DFT results

compound & space group & system & method & remark & result & expt. \\
\hline
Sb2Te3 & - & 2D sheet & PBE+D3(BJ) & - & lowest optical phonon at the zone centre (negative if imaginary) 48.28 cm⁻¹ & - \\
TiReFeIr & P4mm & - & DFT (PBEsol) & - & net moment 0.38 μB per atom & - \\
BaCl2 & P-62m & -3% uniaxial strain along [0001], other dimensions held & DFT (PBEsol) & without LO-TO splitting & top optical phonon 228 cm⁻¹ & - \\
Al2PAs & P-4m2 & biaxially strained by +2.4% in the (001) plane & PET-MAD-S 1.6 (machine-learned potential) & - & volume 22.2 Å³ per atom & - \\
CaMnSe2 & I41/amd & - & SevenNet-0 (machine-learned potential) & - & volume 23.2 Å³ per atom & - \\
Hg4Zn4S3Te5 & P3m1 & - & Stillinger-Weber (force field) & - & shear modulus (Hill average) 19.08 GPa; Young's modulus (Hill average) 51.93 GPa; elastic constant C11 86.74 GPa; elastic constant C12 50.63 GPa; elastic constant C13 47.67 GPa; elastic constant C33 96.47 GPa & - \\
rock-salt TiN & Fm-3m & - & r2SCAN meta-GGA & doubtful & mean Fermi velocity 7.251 10⁵ m/s & - \\
CuRh2P2I2 & F-43m & - & MACE-MPA-0 (machine-learned potential) & - & volume 22.1 Å³ per atom & - \\
Rb6ScAlO6 & Cm & - & DFT (PBE) & - & computed smallest direct gap 2.516 eV & - \\
GaAlP2 & Cm & Cm-type order, 56% pairs of dissimilar atoms & DFT (PBEsol) & - & energy of formation -0.48 eV per atom & - \\
Cs2SnI6 double perovskite & - & +2% uniaxial deformation along [001], cell otherwise fixed & LDA (VWN) & - & computed band gap 0.00 eV & - \\
BaSnTi2O6 & Pmm2 & - & DFT (PBEsol) & - & energy of formation -2.80 eV per atom & - \\
Sn5ZnP2BiAs & Amm2 & - & RPBE & - & density of states within about 0.2 eV of the Fermi level 0.431 states/eV per atom & - \\
Heusler Ru2HfSn & - & - & r2SCAN meta-GGA & - & bulk modulus 221 GPa & - \\
MgCdTe2 & P3m1 & - & DFT-LDA & - & volume 32.8 Å³ per atom & - \\
ScTaN2 & P63/mmc & - & PET-OMat-S (machine-learned potential) & - & volume 10.9 Å³ per atom & - \\
CaIn & Pm-3m & - & r2SCAN meta-GGA & - & bulk modulus 38 GPa & - \\
SeMoO6 & Amm2 & - & rev-vdW-DF2 & - & density 4.332 g/cm³; mean distance to the nearest neighbour 1.782 Å; lattice constant a 3.675 Å; lattice constant b 3.679 Å; lattice constant c 15.36 Å; mean distance from the Se site to its 5 nearest neighbours 1.883 Å & - \\
SnSi4Ge5 & I-4m2 & under uniaxial strain of +1% in the [001] direction & GFN1-xTB (tight binding) & - & volume 24.1 Å³ per atom & - \\
Ag3Cu3Al2 & R-3m & - & MACE-MPA-0 (machine-learned potential) & - & lowest optical phonon at the zone centre (negative if imaginary) 45.73 cm⁻¹ & - \\
Fe3Se4 & C2/m & biaxially strained by +0.8% in the (010) plane & DFT (PBEsol) & - & density of states within about 0.2 eV of the Fermi level 0.882 states/eV per atom; spin polarisation near the Fermi level -34.01 %; largest spin moment on one atom 1.590 μB & unstrained Fe3Se4 (monoclinic, pseudo NiAs type, C2/m): ordered moment 2.89 μB (powder, for Fe, 4.2 K, Fe(1) site, 2(c), neutron diffraction) \\
BaSi2 & P6/mmm & under uniaxial strain of +1% in the [1-100] direction & DFT (PBE) & - & computed band gap 0.00 eV & unstrained BaSi2 (orthorhombic): band gap 1.3 eV (polycrystal, resistivity vs temperature) \\
CoAg & R-3m & at 12 GPa & DFT (PBE) & - & density of states at the Fermi level 1.026 states/eV per atom; mean Fermi velocity 3.550 10⁵ m/s; spin polarisation near the Fermi level -72.38 %; largest spin moment on one atom 1.729 μB & - \\
SnO & - & 2D sheet, uniaxial ε = +2.4% along the shortest lattice translation & HSEsol & - & computed smallest direct gap 4.030 eV & - \\
NaYbTe2 & R-3m & - & mBJ+SOC & 4f levels left out & hole mass (harmonic mean over directions) 0.348 m_e & - \\
CdZn2In2O6 & R3m & biaxially strained by +1.6% in the (11-20) plane, cell otherwise fixed & DFT (PBEsol) & - & mean distance to the nearest neighbour 2.063 Å; shortest distance from In to its first shell of neighbours 2.010 Å; longest distance from In to its first shell of neighbours 2.281 Å & - \\
InGa4P5 & I-4 & on the lattice of InGa4As5 & PBEsol0 & - & computed smallest direct gap 2.094 eV & - \\
W3ReS4Se4 & P3m1 & biaxially strained by +1% in the (0001) plane & r2SCAN+D3(BJ) & - & density of states within about 0.4 eV of the Fermi level 0.244 states/eV per atom; energy relative to the unstrained cell 1.957 meV/atom; mean in-plane stress, positive in tension 1.698 GPa & - \\
K3BiNb2O9 & P4mm & - & SevenNet-0 (machine-learned potential) & - & lowest optical phonon at the zone centre (negative if imaginary) -266.0 cm⁻¹ & - \\
SrMnCoAs2 & I-4m2 & +1.6% biaxial strain in the (001) plane & MACE-MPA-0 (machine-learned potential) & - & energy relative to the unstrained cell 2.479 meV/atom; mean in-plane stress, positive in tension 1.314 GPa & - \\
Cd3Ga2SiO8 & Cm & - & DFT (PBE) & - & hole mass (harmonic mean over directions) 3.543 m_e & - \\
RuCo4Si10 & C2/m & - & DFT (PBE) & - & volume 13.2 Å³ per atom & - \\